ScCuSi (space group Pnma), axes b < a < c by r2SCAN meta-GGA → lattice constant a 6.551 Å, lattice constant b 3.976 Å, lattice constant c 7.155 Å